W3Si4 (I4/mmm) / DFT (r2SCAN) / G 192 GPa / elastic modulus 458 GPa